{"compound": "As2Cd2Ra", "space_group": "I4/mmm, no. 139", "method": "HSEsol", "calculated smallest direct gap [eV]": 0.53, "calculated Eg (with SOC) [eV]": 0.44, "density [g/cc]": 7.55, "energy relative to competing phases [meV/atom]": 22}
{"compound": "B2F2O3Sr", "space_group": "P6_3cm, no. 185", "method": "hybrid DFT (HSE06)", "calculated smallest direct gap [eV]": 8.90, "density [g/cc]": 4.05, "energy relative to competing phases [meV/atom]": 44}
{"compound": "bismuth oxyfluoride (BiOF)", "space_group": "P4/nmm, no. 129", "method": "hybrid DFT (HSE06)", "calculated smallest direct gap [eV]": 3.28, "experiment": "band gap 3.4 eV"}
{"compound": "Fe2O3Rb2Se", "space_group": "R32, no. 155", "method": "DFT (r2SCAN)", "calculated smallest direct gap [eV]": 2.44}
{"compound": "KCoO2", "space_group": "R-3c", "method": "r2SCAN+U", "calculated smallest direct gap [eV]": 2.33}
{"compound": "K2Se", "space_group": "Pnma", "method": "hybrid DFT (HSE06)", "calculated smallest direct gap [eV]": 2.96}
{"compound": "Li7MgN3", "space_group": "Amm2", "method": "hybrid DFT (HSE06)", "calculated smallest direct gap [eV]": 1.83}
{"compound": "KS3Ta", "space_group": "P2_1/m, no. 11", "method": "hybrid DFT (HSE06)", "calculated smallest direct gap [eV]": 1.47}
{"compound": "antimony trifluoride (SbF3)", "space_group": "C2/m, no. 12", "method": "r2SCAN+rVV10", "calculated smallest direct gap [eV]": 2.28}
{"compound": "FLa2N5Ta2", "space_group": "Cm, no. 8", "method": "r2SCANh", "calculated smallest direct gap [eV]": 2.10, "density [g/cc]": 8.93, "energy relative to competing phases [meV/atom]": -23}
{"compound": "Mg2VO4", "space_group": "I41/amd", "method": "r2SCAN+U", "calculated smallest direct gap [eV]": 0.72}
{"compound": "RbAlSi", "space_group": "P63/mmc", "method": "r2SCAN+rVV10", "calculated smallest direct gap [eV]": 0.83}
{"compound": "palladium trichloride (PdCl3)", "space_group": "R-3, no. 148", "method": "hybrid DFT (HSE06)", "calculated smallest direct gap [eV]": 1.65}
{"compound": "Cl4I2Mg3", "space_group": "C2/m, no. 12", "method": "hybrid DFT (HSE06)", "calculated smallest direct gap [eV]": 5.62}
{"compound": "Li2NbO4Ta", "space_group": "P-6m2, no. 187", "method": "DFT (r2SCAN)", "calculated smallest direct gap [eV]": 1.70}
{"compound": "Ca2Cl6Mo", "space_group": "Pmm2, no. 25", "method": "r2SCAN+rVV10", "calculated smallest direct gap [eV]": 2.01}
{"compound": "NaBO2", "space_group": "R-3c", "method": "hybrid DFT (HSE06)", "calculated smallest direct gap [eV]": 5.91, "density [g/cc]": 2.48, "experiment": "density 2.46 g/cm³ (hexagonal, 293 K)"}
{"compound": "CsCl-type cesium auride", "method": "DFT (PBE)", "calculated smallest direct gap [eV]": 1.78}
{"compound": "BeN2Ti", "space_group": "Pna2_1, no. 33", "method": "DFT (PBE)", "calculated smallest direct gap [eV]": 2.48}
{"compound": "rubidium hexafluoroantimonate (RbSbF6)", "space_group": "I4_1, no. 80", "method": "DFT (PBE)", "calculated smallest direct gap [eV]": 5.46}
{"compound": "CsO3TiTl", "space_group": "P2_1, no. 4", "method": "HSEsol", "calculated smallest direct gap [eV]": 4.17, "density [g/cc]": 5.99, "energy relative to competing phases [meV/atom]": 43}
{"compound": "S2SmTl", "space_group": "R-3m, no. 166", "method": "hybrid DFT (HSE06)", "remark": "4f levels left out", "calculated smallest direct gap [eV]": 3.04}
{"compound": "Ar2K2PtS2", "space_group": "Cmmm, no. 65", "method": "hybrid DFT (HSE06)", "calculated smallest direct gap [eV]": 1.94}
{"compound": "rock salt scandium nitride", "method": "hybrid DFT (HSE06)", "calculated smallest direct gap [eV]": 2.01, "experiment": "smallest direct gap 2.1 eV (rock-salt)"}
{"compound": "LiLuSeTe", "space_group": "R3m, no. 160", "method": "hybrid DFT (HSE06)", "calculated smallest direct gap [eV]": 3.11}
{"compound": "Ac2CoNiO6", "space_group": "C2/m, no. 12", "method": "r2SCAN+U", "calculated smallest direct gap [eV]": 0.96}
{"compound": "F2Na5O4V", "space_group": "P2_1/c, no. 14", "method": "DFT (r2SCAN)", "calculated smallest direct gap [eV]": 4.45}
{"compound": "F4La", "space_group": "P-6, no. 174", "method": "hybrid DFT (HSE06)", "calculated smallest direct gap [eV]": 5.53}
{"compound": "AlB2NaO5", "space_group": "P2_1, no. 4", "method": "DFT (r2SCAN)", "calculated smallest direct gap [eV]": 5.78}
{"compound": "Mg4MoN2O3", "space_group": "P6_3/mmc, no. 194", "method": "DFT (r2SCAN)", "calculated smallest direct gap [eV]": 2.19}
{"compound": "Bi2CoIrSe2", "space_group": "P2_1, no. 4", "method": "hybrid DFT (HSE06)", "calculated smallest direct gap [eV]": 1.11}
{"compound": "CsHNiSe2", "space_group": "P2_1/m, no. 11", "method": "hybrid DFT (HSE06)", "calculated smallest direct gap [eV]": 2.04}